Simulation summary

| Formula | Method | Remark | DH_298 (bond dissociation enthalpy) [kJ/mol] |
|---|---|---|---|
| the gas-phase reaction BiMeCl2 → BiCl2 + Me | CCSD(T)//PBE0-D3(BJ) | not checked against measurements | 211.3 |